First-principles data

| compound | system | functional | remark | result |
|---|---|---|---|---|
| hydroxylated (-111) surface of monoclinic HfO2, bearing 2.3 terminal and 2.3 bridging OH groups per square nanometre | reaction O-H* + ZrCl4 → O-ZrCl3* + HCl (first ligand exchange), slab model with a 1.31 nm² lateral cell | transition-state theory on HSE06-D3(BJ)//r2SCAN+rVV10 | r2SCAN+rVV10 missed its lab check on barriers; a lower path may exist; other bonds change too; the products lie above the transition state | log10 k (s⁻¹) for barrier crossing from the adsorbed state, 100 °C -1.3; log10 k (s⁻¹) for barrier crossing from the adsorbed state, 200 °C 1.7; log10 k (s⁻¹) for barrier crossing from the adsorbed state, 300 °C 3.6; log10 k (s⁻¹) for barrier crossing from the adsorbed state, 400 °C 5.0 |
| diffusion of subsurface O toward the Ru(10-10) surface | O coverage 4.3 atoms/nm² (3 per cell), most weakly bound atom moving from its most stable subsurface site (depth ≤ 2.15 Å) to its most stable surface site, the rest staying adsorbed | r2SCAN+rVV10 + harmonic transition-state theory on rescaled rev-vdW-DF2 geometries and vibrations | not checked against measurements; rough, as the saddle is mainly a motion of other atoms; the saddle leads to a state with another adatom moved; almost no barrier, so only a formal rate | log10 of the rate coefficient in 1/s at 200 °C 12.8; log10 of the rate coefficient in 1/s at 300 °C 12.8; log10 of the rate coefficient in 1/s at 400 °C 12.9 |